Calculated properties

* the aqueous cleavage of the Zn-Te bond of Zn(OH)(H2O)2-TeH (a cluster model of ZnTe) by HBr, 3 further explicit waters, etchant at 1 mol/L, its parts already together, a path on which the metal first binds the new group: ωB97M-V/C-PCM//B3LYP-D4 (remark: this method missed its lab check; the change with temperature is unreliable; the metal has fewer neighbors than in many solids, so may react far more easily than its film; the metal may hold too few waters; ωB97M-V's barriers on metals are below measured ones) log10 of the Eyring rate constant per bond (s⁻¹) at 80 °C and 1 M preassociated etchant 6.4
* AlI3 adsorbate on Al-terminated Al3Ti(110) bearing 6.4 I atoms nm⁻², A = 1.4 nm²: optB88-vdW//rev-vdW-DF2 (remark: the same calculation in rev-vdW-DF2 missed its lab check on clean surfaces; the layer rearranges into a higher form than its reference, and a lower one may exist; an adsorbed state may be short-lived; it may split as it lands; the layer has a lower arrangement that the search missed) adsorption energy ΔE_ads (exothermic negative) 0.87 eV, adsorption energy relative to that on the clean surface (positive = destabilized) 3.25 eV
* cyclo[CH2CH2CH2CHCHCH] surface species on platinum (111): rev-vdW-DF2 shortest C–Pt bond length between adsorbate and surface 2.12 Å, r_max(C–C), adsorbate-internal bonds 1.52 Å
* amorphous In-Ga-Zn-O (In:Ga:Zn = 10:1:1), O atom (bonded to 3 In; 3.19 Å from the defect) at an O vacancy with one H 3.6 Å away (charge -1; as H on metal; the missing O was bonded to 3 In and 1 Zn; the metals nearest to the vacant site are In at 1.7 Å, In at 2.0 Å, In at 2.3 Å, In at 3.5 Å and In at 3.9 Å): DFT (r2SCAN) (remark: not checked against measurements; a learned potential made the glass; it may ionize in a larger cell; metals trap two of the electrons, and in HSE06 such forms are almost never as stable as charge +1; without the cell's charged background, about 0.2 eV higher per unit of positive charge; with the core hole its sign may differ) O 1s binding energy shift without final-state effects, relative to the O average in the defect-free film -0.16 eV, O 1s BE shift (initial state only, same atom, defective minus pristine) -0.08 eV
* reaction Ru(CH2CHCHCH2)(PhEt)* → Ru(CH2CHCHCH2)* + PhEt* on Ru(0001) precovered with 5.0 O per nm², 1.59 nm² cell, PhEt: ethylbenzene: harmonic transition-state theory on rev-vdW-DF2 (remark: this method missed its lab check on clean surfaces' barriers; a pose with a barely broken bond is lower; an adsorbed state may be short-lived; may be too fast, as any rise to the separated fragments isn't counted) log10(kf/s⁻¹) at 200 °C 11.1, log10(kf/s⁻¹) at 300 °C 11.4, log10(kf/s⁻¹) at 400 °C 11.6
* AlN in the zinc blende structure with silicon occupying 8.33% of the cation sites and carbon 8.33% of the anion sites, zero stress, one Al44Si4C4N44 special quasirandom structure (SQS): r²SCAN+rVV10 mean Bader charge on Al atoms 2.49 e, mean Bader charge on Si atoms 3.04 e, mean Bader charge on C atoms -3.01 e, mean Bader charge on N atoms -2.49 e
* initially bare ZrN(100), after adsorbing 14.3 S per nm², 0.84 nm² cell: r²SCAN+rVV10 (remark: a rebuilt layer, which a real surface needn't reach; from a provisional projection; its electronic state is in doubt; the slab may be too thin) mean sulfur–zirconium ICOHP for added sulfur that is 4-fold coordinated by zirconium and sits over 0.6 Å below at least one of those atoms -2.67 eV, S–Zr bond order ⟨ICOBI⟩ for added S with 4-fold Zr coordination and at least one bonded Zr more than 0.6 Å above it 0.45
* an intermediate of the gas-phase ligand exchange MgCp2 + AlH3 → MgHCp + AlH2Cp, singlet, with both the old and the new bonds: ωB97X-D3(BJ) Al–C distance (bond formed in the reaction) 2.13 Å, Mayer bond order of the Al–C bond formed in the reaction 0.68
* step 1,3-cyclohexadiene* → cyclo[CH2CHCHCHCHCH]* + H* on Ir(111) bearing a precoverage of 2.9 CH2CHCH2 per nm², 1.03 nm² cell, chd: 1,3-cyclohexadiene: rev-vdW-DF2 (remark: the layer rearranges into a higher form than its reference, and a lower one may exist) carbon-hydrogen distance in the activated complex (bond being broken) 1.51 Å, imaginary frequency of the transition state (magnitude, rigid slab) 741 cm⁻¹, Q_ads^TS (Bader, net) -0.18 e, ΔE_ZPE‡ for the forward reaction -0.13 eV
* bare monoclinic HfO2(001), C atom (bonded to O, and to O and Hf of the surface) of intact adsorbed CO, coverage 0.95 per nm²: r²SCAN ΔSCF on r²SCAN+rVV10 geometries (remark: its lab check passed, but had no case like this; the surface is metastable, as it has a lower form; a bond of the surface opens; less sure, as electrons probably drifted into a level that the hole pulls down) binding energy Eb of the carbon 1s level with respect to the vacuum level of the surface without adsorbates (calibrated to one measured line) 293.17 eV
* near-interface Ga vacancy in a pseudomorphic Al0.25Ga0.75N/GaN(0001) heterostructure, depth 1.0 Å in GaN, interface 1 = Ga-polar (0001) GaN meeting Al0.25Ga0.75N, 4 N nearest neighbours: HISS (remark: one site in one model; a metastable level in HSE06; a broken-symmetry spin state; the same calculation in HSE06 missed its lab check) ε(+1/0) − E_VBM, GaN 1.33 eV
* gas-phase reaction MoO2(acac)2 + cyclo[NHSiH2NHSiH2] → MoO2(cyclo[NSiH2NHSiH2])(acac) + Hacac, second reactant: a molecular model of a silazane ring of two Si; surface modeled: silicon nitride; Hacac: acetylacetone (enol), acac: acetylacetonate: PW6B95-D3(BJ)//ωB97X-D3(BJ) (ωB97X-V for some structures) (remark: not checked against measurements; the saddle lies below the separated products; a structure keeps a stray imaginary mode) enthalpic barrier at 298 K from infinitely separated reactants along the singlet reaction path 11.2 kJ mol⁻¹
* polar orthorhombic (Pca21) HfO2 with Gd on 6.25% of the cation sites and compensating vacancies on 1.56% of the O sites, (001) film at +1% biaxial strain, one quasi-random Hf30Gd2O63 cell, uniform polarization reversal with oxygen crossing the cation planes, through Pbcm: HSE06 on r²SCAN+rVV10 geometries (remark: 4f levels left out) calculated electronic band gap (at the transition state) 4.8 eV
* zinc-blende GaAs (F-43m), interstitial Ru, net spin 0 μB at charge +2 and 1 μB at charge +1: DD-r²SCAN (remark: the carrier changes its orbital on the way; from an extrapolated curve; such barriers missed their lab check, and real ones can be far lower) classical barrier for electron capture at charge state +2 (configuration-coordinate diagram) 1.56 eV
* HCN* → CH* + N* on Si-terminated NbSi2(10-12) with 3.9 Si/nm² preadsorbed, A = 1.53 nm²: r²SCAN+rVV10//rev-vdW-DF2 (remark: the same calculation in rev-vdW-DF2 missed its lab check on clean surfaces' barriers; the search may have missed a lower arrangement of the layer; the clean surface was searched harder than the layer) change in transition-state energy from the clean surface, with both energies relative to the gas 0.71 eV
* an extra Ti atom in hydrogenated amorphous silicon carbonitride (SiCN:H) with 21% H, charge 0, mean over cells: HSE06 on r²SCAN geometries (remark: not checked against measurements; the glass is a bond-switching model; a saddle is unconfirmed; the guest binds to a flaw of the glass in some cells; an electronic state is unsure; a lower path may be missing) migration energy barrier to a distance of 10 Å, referenced to the lowest site 4.22 eV
* a-SiO2 (4.1 OH/nm²), band of the umbrella of CH3 bonded to C (one mode per cell) at the reacting site after the step (O)2Hf(NEtMe)2* + H2O → (O)2Hf(NEtMe)(OH)* + HNEtMe (earlier: Hf(NEtMe)4 binds at O-H and loses NEtMe as HNEtMe, then the grafted group loses NEtMe as HNEtMe to another O-H), simulation cell of 1.5 nm²: DFT-PBEsol (remark: not checked against measurements; one small patch, and a learned potential made the glass; the product may have lower forms) infrared intensity per cell for polarization perpendicular to the surface 7.0 km/mol
* the aqueous cleavage of the Si-O bond of Si(SiH3)3-OH (a cluster model of silicon) by acid hydrolysis with H3O⁺, 3 further explicit waters, etchant at 1 mol/L, an alternative to the lowest path found, direct path with no adduct: PBE0-D3(BJ)/SMD//B3LYP-D4 (remark: this method missed its lab check; probably too high, as the hydronium must stay beside the bond) free energy of activation ΔG_act (25 °C, max. rise from reactants or any prior minimum) 82.8 kJ mol⁻¹
* gaseous RuMe2, name: dimethylruthenium: binary-encounter-Bethe (BEB) theory on G0W0 levels//ωB97X-D3(BJ) (remark: not checked against measurements) electron-impact total ionization cross section (TICS) at 50 eV 14.5 Å², electron-impact total ionization cross section (TICS) at 70 eV 14.9 Å², electron-impact total ionization cross section (TICS) at 100 eV 14.3 Å², electron-impact total ionization cross section (TICS) at 200 eV 11.2 Å², electron-impact total ionization cross section (TICS) at 500 eV 6.53 Å², electron-impact total ionization cross section (TICS) at 1000 eV 3.95 Å²
* reaction Ti(N(CH3)2)3(Cp)* → Ti(N(CH3)2)2(Cp)* + N(CH3)2* on Si-terminated C54-TiSi2(111) precovered with 8.8 Cl per nm², A = 1.82 nm²: rev-vdW-DF2 (remark: this method missed its lab check on clean surfaces' barriers; the surface itself rearranges; counts from the reactant's rearranged layer; the top may be too high, as its layer is in a higher form than the reactant's; may include a further rebuilding of the surface; it binds differently on the clean surface) change in transition-state energy from the clean surface, with both energies relative to the gas 0.65 eV
* amorphous HfOF2 (a-HfOF2), reaction Hf* + 4 F* + HCOOH(g) → Hf vacancy + HfF3(HCOO)(g) + HF(g) at a top Hf atom (originally bonded to 6 F), cell area 1.39 nm²: HSE06-D3(BJ)//r²SCAN+rVV10 (remark: r2SCAN+rVV10 missed its lab check on which materials etch; one site of one small amorphous model) net reaction energy per atom removed 2.74 eV
* AlAs (F-43m) with a substitutional silicon concentration of 1.4×10²¹ cm⁻³ (6.25% of the aluminum sublattice), neutral dopants arranged periodically, fixed undoped r2SCAN cell, without spin-orbit interaction: TASK on r²SCAN geometries (remark: not checked against measurements) Fermi energy measured from the bottom of the conduction band in the dopant-free host with as many added electrons and a uniform neutralizing background 0.542 eV
* hydroxylated monoclinic ZrO2(001), with 7.5 bridging OH per nm², reaction O-H* + Ta(NtBu)(NEt2)3 → O-Ta(NtBu)(NEt2)2* + HNEt2 (first ligand exchange), 1.07 nm² cell: r²SCAN+rVV10 zero-point correction to E_ads before reaction -0.01 eV, ΔE_ZPE of the overall reaction, from separated reactants to separated products -0.01 eV
* amorphous InGaZnO4 (cooled at 270 K/ps), Ga atom (bonded to 5 O; to 4 O without the defect; 3.85 Å from the defect) at an O vacancy with one H 3.0 Å away (charge -1; as H on metal; the missing O was bonded to 1 In, 1 Ga and 1 Zn; the metals nearest to the vacant site are Zn at 1.6 Å, In at 2.0 Å, Ga at 2.5 Å, Zn at 3.1 Å and Zn at 3.5 Å): HSE06 on r²SCAN geometries (remark: such values missed their lab check; a learned potential made the glass; it may ionize in a larger cell; metals trap two of the electrons, and in HSE06 such forms are almost never as stable as charge +1; includes a lasting rearrangement of the glass; the sign means little, as η is near 1) NQCC C_Q for Ga-71 -17.2 MHz
* MFM capacitor at 0 V (ferroelectric: tetragonal P4mm PbZr0.5Ti0.5O3 (001), both electrodes: Au (001)), 16 cation planes thick, ending in (Zr,Ti)O2 below and PbO above, ordered alloy, fcc Au strained to fit the film, abrupt single-domain model, polarized away from the top interface: PBEsol with a finer k-mesh on r²SCAN+rVV10 geometries (remark: the same calculation in HSE06 missed its lab check; sensitive to the k-mesh) EC − EF at the interface that the polarisation points away from 1.94 eV, electron Schottky barrier height with polarization pointing toward the interface 0.39 eV, hole barrier height for polarization directed away from the interface 0.48 eV, hole barrier height for polarization directed toward the interface 2.03 eV
* amorphous In-Ga-Zn oxide (In:Ga:Zn = 2:3:1), O atom (bonded to 2 In and 1 Ga; 3.22 Å from the defect) at interstitial H (charge -1; as H on metal; nearest metals Ga at 1.7 Å, Zn at 1.8 Å, Ga at 2.7 Å, Ga at 3.1 Å and In at 3.2 Å): LAK on r²SCAN geometries (remark: such values missed their lab check; a learned potential made the glass; usually not the lowest form at this charge) ¹⁷O quadrupolar coupling constant C_Q 3.79 MHz
* Si3H8* dissociation to SiH3SiHSiH3* and H* on the Co/Si-terminated CoSi(100) surface at a preadsorbed Cl coverage of 8.5 nm⁻², A = 1.17 nm²: harmonic transition-state theory on RPBE//rev-vdW-DF2 (remark: the surface itself rearranges; it may split as it lands; the layer rearranges into a higher form than its reference, and a lower one may exist; the barrier may be too low, as DFT didn't follow the whole path; the reactant is unbound in this method, so this means little) log10(kf/s⁻¹) at 200 °C -17.4, log10(kf/s⁻¹) at 300 °C -12.6, log10(kf/s⁻¹) at 400 °C -9.2
* 3/4-ML F-covered AlN(0001) (ML = one F per top Al) after uptake of 4.0 HF per nm², removal of one surface atom as NH3(g), cell area 1.00 nm²: HSE06//r²SCAN+rVV10 (remark: not checked against measurements; a rebuilt layer, which a real surface needn't reach; an upper bound; the polar slab has an unscreened field) lowest-energy removal cost among the sites examined, any ligands taken off the surface 2.47 eV
* AlGa3P4 (P-43m), Pd in an interstitial position, ordered phase of the alloy: DFT (r2SCAN) palladium Bader net charge at a total defect charge of +1 -0.25 e, palladium Bader net charge at a total defect charge of 0 -0.32 e
* a Si dangling bond (backed by one Ge, one O and one Si) near the interface of SiO2 on Si0.5Ge0.5(001) strained to Si, 0.7 Å into the Si0.5Ge0.5 from interface 2, total charge 0, reaction: Si-H + H′2 → Si-H′ + HH′: HISS (remark: one path at one site in one model; the reactants have a lower arrangement; the same calculation in HSE06 missed its lab check) ΔEIS relative to a lone neutral passivated DB and H2 gas 0.67 eV
* decomposition of Ir(CH2CHCH2)(CH2CHCH)* to Ir(CH2CHCH2)* + CH2CHCH* on AlCl-covered Al/Ir-terminated IrAl(110) at 5.9 AlCl/nm², A = 1.02 nm²: RPBE//rev-vdW-DF2 (remark: this method puts whole depositions too far uphill; the layer rearranges into a higher form than its reference, and a lower one may exist; an adsorbed state may be short-lived) energy of reaction with all species adsorbed separately -2.56 eV
* θ-Al2O3 (C2/m), O vacancy, oxygen site having 3 aluminum neighbours, mean distance 1.83 Å, excess of spin-up over spin-down worth 1 μB at charge +1 and 0 μB at charge 0, charge 0 relaxed to a metastable form: HISS (remark: one charge is never the lowest (negative U); such barriers missed their lab check, and real ones can be far lower) classical barrier for electron capture at charge state +1 (configuration-coordinate diagram) 0.81 eV, ΔEb for e⁻ capture (Marcus), initial charge state +1 0.60 eV, classical hole capture barrier at charge 0 from the configuration coordinate diagram 0.87 eV, Marcus barrier height for hole trapping at the defect with charge 0 0.88 eV